Crystal & Space group & Method & Frequency of the lowest Γ-point optical mode (negative values denote imaginary frequencies) [cm⁻¹] \\
\hline
HfSiC$_2$ & P$\bar{4}$m2 & DFT-PBEsol & 212.2 \\